At the DFT-HSE06 level, NiInSb (#216) shows a bandgap calculated with spin–orbit coupling (SOC) of 0.00 eV.
At the DFT-r2SCAN level, TaNbPdPt (#99) shows a bandgap calculated with spin–orbit coupling (SOC) of 0.00 eV.
According to DFT-r2SCAN, LaAu9Sn2 (#166) has a bandgap calculated with spin–orbit coupling (SOC) of 0.00 eV.
At the DFT-HSE06 level, InTaSe2 (#187) shows a bandgap calculated with spin–orbit coupling (SOC) of 0.00 eV.